Calculations on Cd1 Cl3 Fr1 (Pm-3m, #221) with r²SCAN yield a lattice constant a of 5.285 Å.

Calculations on Cr1 Cs2 I6 Li1 (P-3m1, #164) with r²SCAN yield a lattice constant a of 8.170 Å and a lattice constant c of 6.989 Å.

Calculations on Al1 Ca2 Si1 (Amm2, #38) with r²SCAN yield a lattice constant a of 4.130 Å, a lattice constant b of 4.501 Å, a lattice constant c of 11.20 Å, a density of 2.158 g/cm³, a mean distance to the nearest neighbour of 2.853 Å and a shortest distance between two atoms of 2.536 Å.

With r²SCAN, we obtain for C2 Ge2 Sc3 Zr1 (P3m1, #156) a lattice constant a of 3.332 Å and a lattice constant c of 13.82 Å.

Calculations on Ag1 F6 Tl1 V1 (F-43m, #216) with r²SCAN yield a lattice constant a of 8.510 Å.

Calculations on Cd8 S4 Se1 Te3 (P1, #1) with r²SCAN yield a lattice constant a of 4.362 Å, a lattice constant b of 8.358 Å and a lattice constant c of 13.54 Å.

With r²SCAN, we obtain for Fe replacing Ni (Fe_Ni) (4-fold site) in Mo3 Ni2 O8 (P6_3mc, #186) (site fraction 1/4) (remark: doubtful: a label or description may not fit the structure that was computed) a lattice constant a of 5.748 Å, a lattice constant c of 10.23 Å, a mean distance from the doped site to its 4 nearest neighbours of 1.867 Å and a change in volume per atom of 0.821 %.

With r²SCAN, we obtain for S replacing P (S_P) in cobalt phosphoselenide (Pca2_1, #29) (site fraction 1/8) a lattice constant a of 5.585 Å, a lattice constant b of 5.617 Å, a lattice constant c of 5.578 Å, a mean distance from the doped site to its 4 nearest neighbours of 2.276 Å and a change in volume per atom of 0.402 %.

Calculations on N substituting for C in LuB2C2 (P4/mbm) (25% N) with r²SCAN yield a lattice constant a of 5.257 Å, a lattice constant c of 3.477 Å, a mean distance from the doped site to its 3 nearest neighbours of 1.532 Å and a change in volume per atom of -1.191 %.

With r²SCAN, we obtain for C replacing O (C_O) in La2 O2 Zn1 (I4/mmm, #139) (site fraction 1/10) a lattice constant a of 4.182 Å, a lattice constant c of 12.82 Å, a mean distance from the doped site to its 4 nearest neighbours of 2.378 Å and a change in volume per atom of 2.025 %.

With r²SCAN, we obtain for Sc substituting for Ti (next to 4 Cu and 4 Ru) in Ti4Ru3Cu (Pmmm) (1 in 16) a lattice constant a of 3.076 Å, a lattice constant b of 4.336 Å, a lattice constant c of 8.701 Å, a mean distance from the doped site to its 8 nearest neighbours of 2.724 Å and a change in volume per atom of 0.935 %.

Calculations on Ir substituting for Co in V6RuCo (Pm-3) (1 in 4) with r²SCAN yield a lattice constant a of 4.701 Å, a mean distance from the doped site to its 12 nearest neighbours of 2.654 Å and a change in volume per atom of 1.059 %.

With r²SCAN, we obtain for Mg2 Ra1 S3 (Immm, #71) a lattice constant a of 4.206 Å, a lattice constant b of 5.250 Å and a lattice constant c of 13.00 Å.

Calculations on Zr5Al3N (P63/mcm) with r²SCAN yield a lattice constant a of 8.218 Å and a lattice constant c of 5.654 Å.

Calculations on HfIr6Si4 (P-6m2) with r²SCAN yield a lattice constant a of 6.962 Å and a lattice constant c of 3.764 Å.

Calculations on Nb2 O8 Ru1 W1 (Cmmm, #65) with r²SCAN yield a lattice constant a of 6.866 Å, a lattice constant b of 6.906 Å, a lattice constant c of 5.739 Å, a density of 7.306 g/cm³, a mean distance to the nearest neighbour of 1.965 Å and a shortest distance between two atoms of 1.939 Å.